TiB (space group Pnma), Nb substituting for Ti, 1 in 16
functional: r²SCAN
energy of substitution: 0.05 eV

Nb₂AsP (space group Imm2, orthorhombic), point defect Te_P, 1-in-9 replacement
functional: PET-OMAD-S (machine-learned potential)
energy of substitution: 2.04 eV

TiNbRu4Al2 (space group R-3m), Sn substituting for Al, 1 in 8
functional: DFT-LDA
remark: doubtful: it includes the strain energy of another functional's geometry
energy of substitution: 0.73 eV

Ni₃Hf (space group P6₃/mmc, hexagonal), point defect Sb_Hf, 1-in-6 replacement
functional: GGA-PBEsol
remark: doubtful: it includes the strain energy of another functional's geometry
energy of substitution: 2.16 eV

BiAu₂In (space group P-6m2, hexagonal), point defect Al_In, 1-in-8 replacement
functional: RPBE
remark: doubtful: it includes the strain energy of another functional's geometry
energy of substitution: 0.12 eV

Li₂Si (space group R-3m, rhombohedral), point defect As_Si, 1-in-8 replacement
functional: r²SCAN
energy of substitution: -1.24 eV

Sn₅S₂Se₃ (space group C2/m, monoclinic), point defect As_S, 1-in-6 replacement
functional: MACE-MPA-0 (machine-learned potential)
energy of substitution: 0.83 eV

SiC (space group Cm, monoclinic), point defect Sb_Si (site 3 of 4), 1-in-16 replacement
functional: GGA-PBEsol
energy of substitution: 4.04 eV

Nb₂C (space group P-3m1, trigonal), point defect Ti_Nb, 1-in-18 replacement
functional: GGA-PBE
energy of substitution: -0.15 eV

AlGaAg₂Se₄ (space group I-4, tetragonal), point defect Cd_Ga, 1-in-4 replacement
functional: DFT-LDA
remark: doubtful: it includes the strain energy of another functional's geometry
energy of substitution: 1.08 eV

W₄Ge₃Si₅ (space group Cm, monoclinic), vanadium substituting for W (site 2 of 4), 1-in-12 replacement
functional: optB88-vdW
remark: doubtful: it includes the strain energy of another functional's geometry
energy of substitution: -0.76 eV

NiCo₂Si₆ (space group P-3m1, trigonal), point defect As_Si (next to 4 Co), 1-in-24 replacement
functional: PET-OMat-S (machine-learned potential)
energy of substitution: 0.81 eV

AlGa₅N₆ (space group Cm, monoclinic), point defect Si_Ga (site 2 of 5), 1-in-20 replacement
functional: SevenNet-0 (machine-learned potential)
energy of substitution: -1.23 eV

W₃TaSi₈ (space group Cmmm, orthorhombic), point defect Sn_Si (next to 5 Si, 1 Ta and 4 W), 1-in-24 replacement
functional: PET-OMat-S (machine-learned potential)
energy of substitution: 2.04 eV

GaReBe₄ (space group F-43m, cubic), point defect Zn_Ga, 1-in-4 replacement
functional: GGA-PBE
remark: doubtful: it includes the strain energy of another functional's geometry
energy of substitution: 0.23 eV

MoGeSi (space group I4mm), W substituting for Mo, 1 in 9
functional: GGA-PBE
remark: doubtful: it includes the strain energy of another functional's geometry
energy of substitution: 0.55 eV